Calculated properties

Compound & Space group & Case & Functional & Minimum eigenvalue of the electron effective mass tensor at the HSE06 level [m_e] & Maximum eigenvalue of the electron effective mass tensor at the HSE06 level [m_e] & Conduction-band DOS effective mass from HSE06 [m_e] & Assured electron DOS mass m_de calculated with the HSE06 hybrid functional [m_e] & HSE06 Fermi surface complexity factor for electrons & Assured electron complexity factor (HSE06) \\
\hline
orthorhombic magnesium silicon nitride & - & carriers: electrons & a calculation of masses (PBEsol's bands fitted to HSE06's, without spin-orbit coupling) & 0.36 & 0.38 & 0.36 & 0.36 & 1.0 & 1.0 \\
tetragonal Ag2AlInTe4 & I-4 & carriers: electrons & a calculation of masses (PBEsol's bands fitted to HSE06's, with spin-orbit coupling) & 0.13 & 0.13 & 0.12 & 0.12 & 0.9 & 0.9 \\